First-principles data

| compound | symmetry | theory | remark | formation energy [eV atom⁻¹] | experimental value |
|---|---|---|---|---|---|
| hexagonal Ag$_2$LaMg | #194 | GGA-PBEsol | - | -0.28 | - |
| orthorhombic TlLi$_2$Cl$_3$ | #71 | vdW-DF-C09 | - | -1.75 | - |
| ScZrFeSiGe | Cm | LDA | doubtful: it includes the strain energy of another functional's geometry | -0.85 | - |
| pyrite-type PbO$_2$ | - | GGA-PBEsol | - | -0.89 | PbO2 (tetragonal, P42/mnm): formation enthalpy = -277.4 kJ/mol (298 K) |
| rhombohedral In$_2$Sc$_2$S | #166 | GGA-PBEsol | - | -0.97 | - |
| MgCd2Hg2S5 | I-4m2 | LDA | doubtful: it includes the strain energy of another functional's geometry | -0.73 | - |
| orthorhombic AlIn$_4$P$_2$Sb$_3$ | #44 | r2SCAN+D3(BJ) | doubtful: it includes the strain energy of another functional's geometry | -0.24 | - |
| orthorhombic SnHgLa$_4$AgMg | #47 | r2SCAN+D3(BJ) | - | -0.45 | - |
| orthorhombic Cu$_5$RuTi$_6$ | #35 | LDA | doubtful: it includes the strain energy of another functional's geometry | -0.14 | - |
| monoclinic V$_3$S$_4$ | #12 | PET-OMat-S (machine-learned potential) | - | -1.00 | - |
| tetragonal CsIBrF | #139 | PBEsol+D3(BJ) | doubtful: it includes the strain energy of another functional's geometry | -1.64 | - |
| trigonal Al$_8$LaMg$_3$ | #156 | PET-OMat-S (machine-learned potential) | - | -0.17 | - |
| orthorhombic Ag$_3$NiCo$_4$ | #65 | PET-OMat-S (machine-learned potential) | - | 0.41 | - |
| Bi2Sb4O8BrCl | I4/mmm | HSE | doubtful: it includes the strain energy of another functional's geometry | -1.16 | - |
| monoclinic InAl$_3$Cu$_2$Au$_2$Te$_8$ | #5 | GGA-PBEsol | - | -0.24 | - |
| tetragonal Ag$_2$BaSiSe$_4$ | #121 | r2SCAN+SOC | - | -0.93 | - |
| triclinic Hg$_2$Cd$_3$ZnS$_4$Se$_2$ | #1 | r²SCAN | - | -0.61 | - |
| CaPdPtGe2 | P4/nmm | SG4 | doubtful: it includes the strain energy of another functional's geometry | -0.78 | - |
| tetragonal PdMoTiHf | #99 | PET-OMAD-S (machine-learned potential) | - | -0.43 | - |
| cubic IrW$_3$ | #223 | vdW-DF-C09 | - | -0.02 | - |
| rhombohedral Ni$_2$Co$_2$Fe$_3$ | #160 | PET-OMat-S (machine-learned potential) | - | 0.04 | - |
| Sc5IrNi4 | P4/mmm | r²SCAN | - | -0.62 | - |
| monoclinic PtRu$_6$ | #12 | r²SCAN | doubtful: it includes the strain energy of another functional's geometry | 0.08 | - |
| cubic Al$_4$Lu$_3$LaO$_{12}$ | #229 | GGA-PBEsol | - | -3.22 | - |
| tetragonal GaCdZnLiSe$_4$ | #82 | MACE-MPA-0 (machine-learned potential) | - | -0.80 | - |
| orthorhombic NbTi$_2$Si$_6$ | #21 | r²SCAN | - | -0.53 | - |
| Cu2HgSiSe2Te2 | Fmm2 | LDA | doubtful: it includes the strain energy of another functional's geometry | -0.15 | - |
| Zr6N5O | C2/m | BEEF-vdW | doubtful: it includes the strain energy of another functional's geometry | -1.82 | - |
| monoclinic Ti$_6$Si$_3$N$_2$ | #12 | GGA-PBEsol | - | -1.02 | - |
| tetragonal Al$_4$NiPt$_3$ | #123 | optB88-vdW | - | -0.86 | - |
| In4GaAsSb4 | I-4m2 | SevenNet-l3i5 (machine-learned potential) | - | -0.14 | - |
| monoclinic Ta$_2$BaSe$_2$S$_4$ | #8 | r²SCAN | - | -1.26 | - |